{"compound": "YbNi2As2", "space_group": "No. 139", "method": "HSE06", "density of states within about 0.4 eV of the Fermi level [states/eV per atom]": 0.365}
{"compound": "CrIrNi", "space_group": "P21/m", "method": "LDA", "density of states within about 0.4 eV of the Fermi level [states/eV per atom]": 0.884}
{"compound": "Cu2Al", "space_group": "Pnma", "method": "r2SCAN", "density of states within about 0.4 eV of the Fermi level [states/eV per atom]": 0.232}
{"compound": "Fe2CoPt2Ni", "space_group": "No. 99", "method": "r2SCAN", "density of states within about 0.4 eV of the Fermi level [states/eV per atom]": 0.759, "spin polarisation near the Fermi level [%]": -62.25, "largest spin moment on one atom [μB]": 3.243}